Computed values

| crystal | symmetry | functional | result | experiment |
|---|---|---|---|---|
| C4H8ClN5 | P-1 | r2SCAN+rVV10 | hole effective mass mh* at 20° from the b* axis 8.1 m₀; effective hole mass along a direction 12° from the a axis 20 m₀; mh* (4° from c*) 44 m₀ | - |
| SrIr3Si2 | Imma | r2SCAN | free-carrier plasma energy without interband screening 4.39 eV; lowest unscreened intraband plasma energy over electric-field directions 2.40 eV; lowest volume plasmon energy Ep 17.83 eV; plasmonic quality factor −ε1/ε2 at 633 nm 0.05; αs (opaque sample) 43 %; luminous transmittance of a 10 nm thick film 37 % | - |
| BaPb2HgF8 | Pmmm | r2SCAN | electron effective mass mn* (density of states) 0.89 m₀; conduction-band effective DOS at 300 K 2.1e+19 cm^-3; ΔE to next CB 2.46 eV; hole effective mass mp* 3.8 m₀; density-of-states mass md* for holes 5.2 m₀; effective density of states at the valence band edge at 300 K 3e+20 cm^-3 | - |
| C8H11NO7 | P-1 | r2SCAN+rVV10 | elastic constant C24 20.3 GPa; elastic constant C25 1.4 GPa; elastic constant C26 -3.9 GPa; elastic constant C34 37.4 GPa; elastic constant C35 4.1 GPa; elastic constant C36 -0.1 GPa | - |
| Ra3SrSe4 | Cmmm | r2SCAN+rVV10 shifted to the HSE06 gap | optical absorption edge at 1 μm⁻¹ (direct transitions only) 3.05 eV; theoretical excess of the optical onset over the energy gap 0.09 eV; optical absorption edge at 10 μm⁻¹ (direct transitions only) 3.54 eV; direct-transition absorption coefficient α(589 nm) 0.00 per μm; photovoltaic efficiency limit of a 0.5 μm film from direct optical transitions 4.0 % | - |
| Fe2Ni5Rh | Pbam | r2SCAN | net magnetic moment μ 1.33 μ_B/atom | - |
| CsCdAsO4 | P21/m | r2SCAN | energy separation between the two highest valence bands 0.00 eV | - |
| Li3TlU2Se6 | C2/m | r2SCAN+rVV10 | net magnetic moment μ 0.33 μ_B/atom | - |
| C10H16BrN3 | Cc | r2SCAN+rVV10 | occupation n_2p per C atom 2.9; centroid of the occupied C 2p PDOS (E_VBM = 0) -4.29 eV; occupation n_1s per H atom 0.7; centroid of the occupied H 1s PDOS (E_VBM = 0) -5.54 eV; occupation n_2p per N atom 4.0; centroid of the occupied N 2p PDOS (E_VBM = 0) -5.31 eV | - |
| mercurous sulphate | P2/c | r2SCAN+rVV10 shifted to the HSE06 gap | refractive index n for 589 nm light polarised at 16° to the c axis 1.90; refractive index n along [010] at λ = 589 nm 1.91; real part of the refractive index at 589 nm with the electric field 13° off the a axis 2.26 | refractive index = 1.796 (at 589 nm, least principal value) |
| PrCuS2 | P21/c | r2SCAN | G-modulus 41.0 GPa; Young's modulus E 105 GPa; Poisson's ratio ν 0.28; crystallographic density Dx 5.49 g/cm^3; bulk modulus 77.3 GPa; universal elastic anisotropy (AU) 0.32 | - |
| Cu7Ag | P-1 | r2SCAN | elastic constant C44 64.0 GPa; elastic constant C55 48.1 GPa; elastic constant C66 56.9 GPa; elastic constant C14 -7.6 GPa; elastic constant C15 21.0 GPa; elastic constant C16 12.5 GPa | - |
| RuOF2 | P21/c | r2SCAN | minimum Ru–O interatomic distance 1.80 angstrom; minimum Ru–F interatomic distance 1.99 angstrom | - |
| ScAuAl2 | Cmcm | r2SCAN | DOS at EF with SOC 0.32 per eV per atom | - |
| LaPd2AsP | P4/nmm | r2SCAN | free-carrier plasma energy without interband screening 4.00 eV; lowest unscreened intraband plasma energy over electric-field directions 2.99 eV; lowest volume plasmon energy Ep 15.12 eV; αs (opaque sample) 46 %; luminous transmittance of a 10 nm thick film 34 %; spectral extent of optical hyperbolicity 0.00 eV | - |
| silver disilicate | P2/c | r2SCAN with spin–orbit coupling | valence-band spin splitting 0.00 meV; valence-band spin-splitting strength αv 0.00 eV Å; spin splitting of the conduction band 0.00 meV; k-linear conduction-band spin-splitting coefficient 0.00 eV Å | - |